Task: estimate the DFT-PBEsol result for Nb4As3P in #5.
Answer: density 7.779 g/cm³, mean distance to the nearest neighbour 2.565 Å, lattice constant a 4.823 Å, lattice constant b 11.51 Å, lattice constant c 4.823 Å and β of the conventional cell 90.32 °